PBEsol predicts that ScZr3O (Pm-3m) has a formation energy of -1.16 eV/atom.
r²SCAN predicts that FrGe2F5 (I4/mmm) has a formation energy of -2.20 eV/atom.
LDA gives VFe (Pm-3m) a formation energy of -0.21 eV/atom.
r²SCAN+D3(BJ) gives N2S3O2 (C2/c) a formation energy of -0.20 eV/atom.
r²SCAN+D3(BJ)-ATM predicts that Na2Li2SrP2 (R-3m) has a formation energy of -0.85 eV/atom.
LDA predicts that InGaAl2N3Sb (Pm) has a formation energy of -0.58 eV/atom.
HSE06 gives Zr2GaC (R3m) a formation energy of -0.85 eV/atom.
optB86b-vdW predicts that B5P2AsBi2 (C2) has a formation energy of 0.23 eV/atom.